DFT results

gaseous MoCl3I, name: trichloroiodomolybdenum by binary-encounter-Bethe (BEB) theory on Hartree-Fock orbitals with an ωB97M-V threshold (remark: not checked against measurements; its ionization threshold is unsure; Hartree-Fock's electronic state may differ from DFT's) => electron collisional ionisation rate coefficient in a Maxwellian plasma with kT_e = 2 eV 5.4e-16 m³/s, electron collisional ionisation rate coefficient in a Maxwellian plasma with kT_e = 3 eV 4.1e-15 m³/s, electron collisional ionisation rate coefficient in a Maxwellian plasma with kT_e = 5 eV 2.6e-14 m³/s, electron collisional ionisation rate coefficient in a Maxwellian plasma with kT_e = 10 eV 1.3e-13 m³/s
gaseous LaCl2(OiPr), name: dichloro(isopropoxo)lanthanum by binary-encounter-Bethe (BEB) theory on Hartree-Fock orbitals with an ωB97M-V threshold (remark: not checked against measurements; Hartree-Fock's electronic state may differ from DFT's) => electron collisional ionisation rate coefficient in a Maxwellian plasma with kT_e = 2 eV 3.9e-16 m³/s, electron collisional ionisation rate coefficient in a Maxwellian plasma with kT_e = 3 eV 3.6e-15 m³/s, electron collisional ionisation rate coefficient in a Maxwellian plasma with kT_e = 5 eV 2.6e-14 m³/s, electron collisional ionisation rate coefficient in a Maxwellian plasma with kT_e = 10 eV 1.4e-13 m³/s
gaseous Re(O)Me, name: methyloxorhenium by binary-encounter-Bethe (BEB) theory on Hartree-Fock orbitals with an ωB97M-V threshold (remark: not checked against measurements; Hartree-Fock's electronic state may differ from DFT's) => electron collisional ionisation rate coefficient in a Maxwellian plasma with kT_e = 2 eV 3.3e-16 m³/s, electron collisional ionisation rate coefficient in a Maxwellian plasma with kT_e = 3 eV 2.3e-15 m³/s, electron collisional ionisation rate coefficient in a Maxwellian plasma with kT_e = 5 eV 1.4e-14 m³/s, electron collisional ionisation rate coefficient in a Maxwellian plasma with kT_e = 10 eV 6.7e-14 m³/s
gaseous WCl2(OH), name: dichloro(hydroxo)tungsten by binary-encounter-Bethe (BEB) theory on Hartree-Fock orbitals with an ωB97M-V threshold (remark: not checked against measurements; Hartree-Fock's electronic state may differ from DFT's) => electron collisional ionisation rate coefficient in a Maxwellian plasma with kT_e = 2 eV 3e-16 m³/s, electron collisional ionisation rate coefficient in a Maxwellian plasma with kT_e = 3 eV 2.4e-15 m³/s, electron collisional ionisation rate coefficient in a Maxwellian plasma with kT_e = 5 eV 1.6e-14 m³/s, electron collisional ionisation rate coefficient in a Maxwellian plasma with kT_e = 10 eV 8.5e-14 m³/s
gaseous AgCp, name: (cyclopentadienyl)silver by binary-encounter-Bethe (BEB) theory on Hartree-Fock orbitals with an ωB97M-V threshold (remark: not checked against measurements; Hartree-Fock's electronic state may differ from DFT's) => electron collisional ionisation rate coefficient in a Maxwellian plasma with kT_e = 2 eV 1.5e-15 m³/s, electron collisional ionisation rate coefficient in a Maxwellian plasma with kT_e = 3 eV 7.4e-15 m³/s, electron collisional ionisation rate coefficient in a Maxwellian plasma with kT_e = 5 eV 3.3e-14 m³/s, electron collisional ionisation rate coefficient in a Maxwellian plasma with kT_e = 10 eV 1.4e-13 m³/s
gaseous PHMe, name: hydrido(methyl)phosphorus by binary-encounter-Bethe (BEB) theory on Hartree-Fock orbitals with an ωB97M-V threshold (remark: not checked against measurements) => electron collisional ionisation rate coefficient in a Maxwellian plasma with kT_e = 2 eV 3.2e-16 m³/s, electron collisional ionisation rate coefficient in a Maxwellian plasma with kT_e = 3 eV 2.2e-15 m³/s, electron collisional ionisation rate coefficient in a Maxwellian plasma with kT_e = 5 eV 1.2e-14 m³/s, electron collisional ionisation rate coefficient in a Maxwellian plasma with kT_e = 10 eV 5.7e-14 m³/s
gaseous ZrCpCl2, name: dichloro(cyclopentadienyl)zirconium by binary-encounter-Bethe (BEB) theory on Hartree-Fock orbitals with an ωB97M-V threshold (remark: not checked against measurements; Hartree-Fock's electronic state may differ from DFT's) => electron collisional ionisation rate coefficient in a Maxwellian plasma with kT_e = 2 eV 8.5e-16 m³/s, electron collisional ionisation rate coefficient in a Maxwellian plasma with kT_e = 3 eV 5.5e-15 m³/s, electron collisional ionisation rate coefficient in a Maxwellian plasma with kT_e = 5 eV 3.1e-14 m³/s, electron collisional ionisation rate coefficient in a Maxwellian plasma with kT_e = 10 eV 1.5e-13 m³/s
gaseous Ir(hfac)(C2H4)2, name: bis(ethylene)(hexafluoroacetylacetonato)iridium by binary-encounter-Bethe (BEB) theory on Hartree-Fock orbitals with an ωB97M-V threshold (remark: not checked against measurements; Hartree-Fock's electronic state may differ from DFT's) => electron collisional ionisation rate coefficient in a Maxwellian plasma with kT_e = 2 eV 7e-16 m³/s, electron collisional ionisation rate coefficient in a Maxwellian plasma with kT_e = 3 eV 5e-15 m³/s, electron collisional ionisation rate coefficient in a Maxwellian plasma with kT_e = 5 eV 3.1e-14 m³/s, electron collisional ionisation rate coefficient in a Maxwellian plasma with kT_e = 10 eV 1.7e-13 m³/s
gaseous HfF4(OH2), name: aquatetrafluorohafnium by binary-encounter-Bethe (BEB) theory on Hartree-Fock orbitals with an ωB97M-V threshold (remark: not checked against measurements; its ionization threshold is unsure; Hartree-Fock's electronic state may differ from DFT's) => electron collisional ionisation rate coefficient in a Maxwellian plasma with kT_e = 2 eV 1.5e-17 m³/s, electron collisional ionisation rate coefficient in a Maxwellian plasma with kT_e = 3 eV 2.9e-16 m³/s, electron collisional ionisation rate coefficient in a Maxwellian plasma with kT_e = 5 eV 3.8e-15 m³/s, electron collisional ionisation rate coefficient in a Maxwellian plasma with kT_e = 10 eV 3.4e-14 m³/s
gaseous GeH2Et2, name: diethylgermane by binary-encounter-Bethe (BEB) theory on Hartree-Fock orbitals with an ωB97M-V threshold (remark: not checked against measurements) => electron collisional ionisation rate coefficient in a Maxwellian plasma with kT_e = 2 eV 2.9e-16 m³/s, electron collisional ionisation rate coefficient in a Maxwellian plasma with kT_e = 3 eV 2.7e-15 m³/s, electron collisional ionisation rate coefficient in a Maxwellian plasma with kT_e = 5 eV 1.9e-14 m³/s, electron collisional ionisation rate coefficient in a Maxwellian plasma with kT_e = 10 eV 1e-13 m³/s
gaseous In(acac), name: (acetylacetonato)indium by binary-encounter-Bethe (BEB) theory on Hartree-Fock orbitals with an ωB97M-V threshold (remark: not checked against measurements) => electron collisional ionisation rate coefficient in a Maxwellian plasma with kT_e = 2 eV 6.6e-16 m³/s, electron collisional ionisation rate coefficient in a Maxwellian plasma with kT_e = 3 eV 4.3e-15 m³/s, electron collisional ionisation rate coefficient in a Maxwellian plasma with kT_e = 5 eV 2.4e-14 m³/s, electron collisional ionisation rate coefficient in a Maxwellian plasma with kT_e = 10 eV 1.2e-13 m³/s
gaseous TaF2(NH2), name: amidodifluorotantalum by binary-encounter-Bethe (BEB) theory on Hartree-Fock orbitals with an ωB97M-V threshold (remark: not checked against measurements; Hartree-Fock's electronic state may differ from DFT's) => electron collisional ionisation rate coefficient in a Maxwellian plasma with kT_e = 2 eV 8.2e-16 m³/s, electron collisional ionisation rate coefficient in a Maxwellian plasma with kT_e = 3 eV 3.9e-15 m³/s, electron collisional ionisation rate coefficient in a Maxwellian plasma with kT_e = 5 eV 1.7e-14 m³/s, electron collisional ionisation rate coefficient in a Maxwellian plasma with kT_e = 10 eV 6.7e-14 m³/s